We ran r2SCAN on Na3Cm2(BO3)3 in Amm2 and found that its total moment μ_tot is 0.00 μB per formula unit.

When GaZr4Se8 in R-3m is calculated with r²SCAN+rVV10, the V/N is 25.6 Å³ per atom.

We ran HSE06 on Rb3Nd2PmS6 in C2/m (remark: 4f levels left out) and found that its calculated min. direct gap is 3.43 eV.

When K2Ac2Zr3O10 in I4/mmm is calculated with r2SCAN, the E above hull is 0.0 meV/atom, the atomization energy per atom is 6.59 eV/atom, the density is 6.06 g cm⁻³ and the formation energy per atom including spin-orbit coupling is -3.400 eV/atom.

When TiVCo2 in P4/mmm is calculated with r2SCAN, the magnetic moment is 0.77 μB/atom.

When C13H14Br2Ti in C2/c is calculated with r²SCAN+rVV10 shifted to the HSE06 gap, the zero-frequency electronic refractive index is 1.87, the high-frequency dielectric constant is 3.50, the n(589 nm) is 1.94, the Δn (long-wavelength limit) is 0.023, the birefringence value (Δn) at λ = 589 nm is 0.028 and the νd is 13.

We ran r2SCAN on WPdPt2 in P4/mmm and found that its 11 component of the elastic stiffness tensor in Voigt notation is 407 GPa, its 12 component of the elastic stiffness tensor in Voigt notation is 141 GPa, its 13 component of the elastic stiffness tensor in Voigt notation is 202 GPa, its 33 component of the elastic stiffness tensor in Voigt notation is 354 GPa, its 44 component of the elastic stiffness tensor in Voigt notation is 110 GPa and its 66 component of the elastic stiffness tensor in Voigt notation is 71.1 GPa.

When Ca5Zn6 in Cmmm is calculated with r2SCAN, the Zn 3d PDOS per atom integrated over occupied states is 10 and the occupied Zn 3d band center relative to the Fermi level is -7.34 eV.

We ran r2SCAN on RuPd2Al3 in P4/mmm and found that its lightness in the CIE L*a*b* color space is 78, its CIE a* is -2, its CIELAB b* (+ yellow, − blue) is 16 and its C* (CIELAB color) is 16.

When Y2MnAuC in P4/mmm is calculated with r2SCAN, the zz component of the Y electric-field-gradient tensor in its principal axis system is -17.2 ×10²¹ V/m², the (Vxx − Vyy)/Vzz at the Y site is 0.14, the zz component of the Mn electric-field-gradient tensor in its principal axis system is -18.7 ×10²¹ V/m², the (Vxx − Vyy)/Vzz at the Mn site is 0.00, the magnitude of CQ(Mn) is 149 MHz and the highest Mn NQR frequency is 44.7 MHz.

When FeNi4Al in C2/m is calculated with r2SCAN, the Fe 3d PDOS at EF (states/eV/Fe atom) is 0.53, the Ni 3d PDOS at EF (states/eV/Ni atom) is 0.63 and the Al 3p PDOS at EF (states/eV/Al atom) is 0.20.

When NbNi4Zn in F-43m is calculated with r2SCAN, the Drude plasma energy ħΩ_p is 3.22 eV, the rms Fermi velocity ⟨v_F²⟩^(1/2) is 2.61 ×10⁵ m/s, the λ × ρ0 is 13.1 ×10⁻¹⁶ Ω m² and the current spin polarization is 20 %.